Task: estimate the PBEsol result for the (100) surface of TaAs (I41md) (3.4 Å film).
Answer: γ_surf 1.9 J m⁻²

Task: estimate the PBE result for the (100) surface of MgCd2Zn3O6 (C2) (5.1 Å film).
Answer: γ_surf 0.8 J m⁻²

Task: estimate the r2SCAN+D4 result for a (11-20)-oriented surface of ordered Mg0.75Zn0.25O (R-3m, rhombohedral) (4.5 Å thick film) (remark: doubtful: it includes the strain energy of another functional's geometry).
Answer: γ_surf 2.5 J m⁻²

In the lab, the (001) surface of MgO (Fm-3m) shows a surface energy of 1.2 J/m² ((001) face, extrapolated to 0 K).
Task: estimate the r2SCAN result for a (001)-oriented surface of rocksalt MgO (4.2 Å thick film).
Answer: γ_surf 1.1 J m⁻²

Task: estimate the PET-OMat-S (machine-learned potential) result for a (100)-oriented surface of Ni2CuSn (Ama2, orthorhombic) (8.5 Å thick film).
Answer: γ_surf 1.2 J m⁻²

Q: What does Stillinger-Weber (force field) give for a (100)-oriented surface of ordered Cd0.2Hg0.8S (Imm2, orthorhombic) (8.3 Å thick film)?
A: The γ_surf is 0.7 J m⁻².

Task: estimate the PBE result for a (001)-oriented surface of NaCl-type LaTe (16.2 Å thick film).
Answer: γ_surf 0.3 J m⁻²

When ZrO2 (monoclinic, P21/c) is measured, the mean surface energy is 1.9 J/m² (surface enthalpy, derived from calorimetric data).
Task: estimate the PET-OMAD-S+D3(BJ) (machine-learned potential) result for a (001)-oriented surface of monoclinic ZrO2 (P21/c, monoclinic) (5.3 Å thick film).
Answer: γ_surf 1.8 J m⁻²

Q: What does PBE give for a (010)-oriented surface of β-AuSe (3.7 Å thick film) (remark: doubtful: it includes the strain energy of another functional's geometry)?
A: The γ_surf is 0.7 J m⁻².

Task: estimate the PBE result for a (001)-oriented surface of Ir2Co3 (Immm, orthorhombic) (6.5 Å thick film).
Answer: γ_surf 2.7 J m⁻²

Q: What does MEAM (force field) give for a (110)-oriented surface of B2 CoAl (14.1 Å thick film)?
A: The γ_surf is 1.8 J m⁻².

Q: What does PW91 give for a (111)-oriented surface of La3Ga (Pm-3m, cubic) (14.3 Å thick film) (remark: doubtful: it includes the strain energy of another functional's geometry)?
A: The γ_surf is 0.7 J m⁻².

Q: What does PBEsol give for the (001) surface of NiNbO4 (P2/c) (5.0 Å film)?
A: The γ_surf is 1.0 J m⁻².

Task: estimate the PBEsol result for the (110) surface of β-LiAl (Fd-3m) (20.2 Å film) (remark: doubtful: it includes the strain energy of another functional's geometry).
Answer: γ_surf 0.8 J m⁻²

Task: estimate the LDA result for a (11-20)-oriented surface of ordered In0.5Al0.5P (P3m1, trigonal) (10.0 Å thick film) (remark: doubtful: it includes the strain energy of another functional's geometry).
Answer: γ_surf 0.8 J m⁻²

Task: estimate the MACE-MPA-0 (machine-learned potential) result for a (001)-oriented surface of VO2(B) (12.3 Å thick film).
Answer: γ_surf 0.5 J m⁻²

Task: estimate the PBEsol result for a (010)-oriented surface of ZrSiC2 (Pmc21, orthorhombic) (18.7 Å thick film) (remark: doubtful: it includes the strain energy of another functional's geometry).
Answer: γ_surf 2.1 J m⁻²

Task: estimate the r2SCAN+rVV10 result for the (100) surface of Bi2Se3 (Pnma) (5.8 Å film) (remark: doubtful: it includes the strain energy of another functional's geometry).
Answer: γ_surf 0.2 J m⁻²

Task: estimate the PBEsol result for the (11-20) surface of In2GaAsSb2 (P3m1) (4.4 Å film).
Answer: γ_surf 0.4 J m⁻²

Q: What does PBEsol give for a (11-20)-oriented surface of CoPd (R-3m, rhombohedral) (8.0 Å thick film) (remark: doubtful: it includes the strain energy of another functional's geometry)?
A: The γ_surf is 2.1 J m⁻².

Task: estimate the PET-OMat-S (machine-learned potential) result for a (110)-oriented surface of AuCuAl4 (Cmme, orthorhombic) (4.4 Å thick film).
Answer: γ_surf 0.9 J m⁻²

Task: estimate the PET-OMat-S (machine-learned potential) result for a (11-20)-oriented surface of TaNbMo3 (R3m, rhombohedral) (9.1 Å thick film).
Answer: γ_surf 2.6 J m⁻²

Task: estimate the EAM (force field) result for a (001)-oriented surface of CoNiAl2 (Cmcm, orthorhombic) (8.2 Å thick film).
Answer: γ_surf 2.5 J m⁻²

Q: What does PBEsol give for the (110) surface of B2 IrAl (Pm-3m) (19.0 Å film)?
A: The γ_surf is 2.0 J m⁻².